Simulation summary

| Formula | Space group | System | Theory | Remark | Result |
|---|---|---|---|---|---|
| InYSe3 | R3m | - | rev-vdW-DF2 | - | volume 28.7 A^3/atom |
| Fe5Mn | Amm2 | point defect H_{i} | DFT (r2SCAN) | - | V(host + one H atom) − V(host) 1.7 Å3; difference in total cell magnetic moment (with minus without one interstitial H atom) -0.42 μB; net magnetic moment reduction caused by one added H atom 0.42 μB |
| Sn4Sr3Sb(001) surface | I4/mcm | - | r2SCAN+rVV10 | - | surface energy γ 0.58 J m⁻² |
| CrB-type YGe | Cmcm | (010) surface | DFT (r2SCAN) | on (010), next to Y | ΔE‡_diss(H2*, r²SCAN) 0.46 eV; E_a(H2(g) dissociative adsorption, r2SCAN) 0.301 eV; r2SCAN dissociative adsorption energy of H2 (adjacent fragments) -0.73 eV; energy of the H2 dissociation transition state with the r2SCAN functional 0.30 eV |
| Nb2HfC3 | P-3m1 | - | DFT (r2SCAN) | - | volume 11.6 A^3/atom |
| Mg2Rh3In | Cmmm | (131) surface | DFT (r2SCAN) | - | vacuum work function 4.40 eV |
| LiUO5B(100) surface | P2_1/c | atoms: as cut | band alignment in G0W0 (on r2SCAN's bands) | - | E_vac − E_VBM at the G0W0 level 6.67 eV; G0W0 electron affinity 1.05 eV |
| BiAg2CsS3 | P2_1/c | - | DFT (r2SCAN) | - | ρ_calc 5.73 g/cm³; formation energy with respect to competing phases 5 meV/atom; energy of cohesion 3.10 eV atom⁻¹ |